## ScGaMgO₄ (R3m, No. 160)
HSE results
calculated minimum direct band gap: 4.995 eV

## ordered CsPbI₀.₇₅Cl₂.₂₅ (Pm, No. 6), biaxial ε_∥ = +3%, (100) plane
r²SCAN results
hole effective mass m_h* harmonically averaged over directions: 1.934 m0
E(ε) − E(0): 3.713 meV atom⁻¹
direction-averaged in-plane stress σ_ip (positive for tension): 0.574 GPa